* Li2Ti7Nb6O30 in P3: Meep, on r2SCAN with the gap of HSE06 efficiency of one zone of a flat lens at a wavelength of 532 nm 49.1 %
* ordered In1.5Ga0.5O3 in Ia-3: Meep, on r2SCAN with the gap of HSE06 efficiency of one zone of a flat lens at a wavelength of 532 nm 28.2 %
* Mg2GeO4 in Pnma: Meep, on r2SCAN+rVV10 with the gap of HSE06 efficiency of one zone of a flat lens at a wavelength of 532 nm 13.8 %
* La2Zn2O5 in Pnma: Meep, on r2SCAN+rVV10 with the gap of HSE06 efficiency of one zone of a flat lens at a wavelength of 532 nm 29.4 %
* Ra4Hf3TiO12 in P4/mmm: Meep, on r2SCAN with the gap of HSE06 efficiency of one zone of a flat lens at a wavelength of 532 nm 35.7 %
* Bi4Ta2O11 in P-1, gap: G0W0, wavelength: 532, pitch: 239, height: 266: Meep, on r2SCAN with the gap of G₀W₀@r2SCAN efficiency of one zone of a flat lens at a wavelength of 532 nm 50.1 %
* LaBN2 in P-1: Meep, on r2SCAN with the gap of HSE06 efficiency of one zone of a flat lens at a wavelength of 532 nm 61 %
* rhombohedral BaTiO3 in R3m: Meep, on r2SCAN with the gap of HSE06 efficiency of one zone of a flat lens at a wavelength of 532 nm 44.5 %
* rutile SnO2: Meep, on r2SCAN+rVV10 with the gap of HSE06 efficiency of one zone of a flat lens at a wavelength of 532 nm 24.3 %
* SrBi4Ti4O15 in Cmc21: Meep, on r2SCAN with the gap of HSE06 efficiency of one zone of a flat lens at a wavelength of 532 nm 51.5 %
* BaLaCuTe3 in Pnma: Meep, on r2SCAN with the gap of HSE06 efficiency of one zone of a flat lens at a wavelength of 532 nm 35.4 %
* BaSr2Ti2O7 in I4/mmm: Meep, on r2SCAN with the gap of HSE06 efficiency of one zone of a flat lens at a wavelength of 532 nm 39.9 %
* Pb2ZrS4 in Pbam: Meep, on r2SCAN with the gap of HSE06 efficiency of one zone of a flat lens at a wavelength of 532 nm 38.9 %
* Pb2TeO5 in C2/c: Meep, on r2SCAN with the gap of HSE06 efficiency of one zone of a flat lens at a wavelength of 532 nm 49 %
* SrSb2O(BO3)2 in P63/m: Meep, on r2SCAN+rVV10 with the gap of HSE06 efficiency of one zone of a flat lens at a wavelength of 532 nm 28.3 %
* zincospiroffite (Zn2Te3O8): Meep, on r2SCAN with the gap of HSE06 efficiency of one zone of a flat lens at a wavelength of 532 nm 29.7 %
* NaNbN2 in R-3m: Meep, on r2SCAN with the gap of HSE06 efficiency of one zone of a flat lens at a wavelength of 532 nm 9.9 %
* BaBi2O4 in C2/m: Meep, on r2SCAN with the gap of HSE06 efficiency of one zone of a flat lens at a wavelength of 532 nm 27.3 %
* Tl2Te3O7 in P-1: Meep, on r2SCAN with the gap of HSE06 efficiency of one zone of a flat lens at a wavelength of 532 nm 43.3 %
* Mg3TeO6 in R-3: Meep, on r2SCAN+rVV10 with the gap of HSE06 efficiency of one zone of a flat lens at a wavelength of 532 nm 15.2 %
* PbTi3O7 in P21/m, gap: G0W0, wavelength: 532, pitch: 239, height: 266: Meep, on r2SCAN with the gap of G₀W₀@r2SCAN efficiency of one zone of a flat lens at a wavelength of 532 nm 48.9 %
* BaTeO3 in P21/m: Meep, on r2SCAN+rVV10 with the gap of HSE06 efficiency of one zone of a flat lens at a wavelength of 532 nm 26.8 %